Within r2SCAN+U+rVV10, a (100) slab of cubic BaTiF6 (Fm-3m) is found to have an ionization energy of 9.1 eV.

A (130) slab of orthorhombic BaSbO2Cl (Cmcm) was studied in DFT-r2SCAN, where its ionization energy equals 5.0 eV.

The (001) surface of Mg3Zr2O7 (Cmcm) was studied in DFT-r2SCAN, where its ionization energy equals 6.0 eV.

Within r2SCAN+rVV10, a (130) slab of orthorhombic In2Te2S (Imm2) is found to have an ionization energy of 5.9 eV.

A (100) slab of tetragonal Cs3MnBr5 (I4/mcm) was studied in DFT-r2SCAN, where its ionization energy equals 5.5 eV.

A (0001) slab of trigonal SrGeTeO6 (P312) was studied in DFT-PBEsol, where its ionization energy equals 4.4 eV.

Within r2SCAN+rVV10, the (120) surface of orthorhombic BeSiN2 (Pna21) is found to have an ionization energy of 5.8 eV.

A (001) slab of orthorhombic CuTaS3 (Pnma) was studied in DFT-r2SCAN, where its ionization energy equals 5.7 eV.